First-principles data

LaSH (P-6m2)
functional: SCAN
calculated band gap: 2.48 eV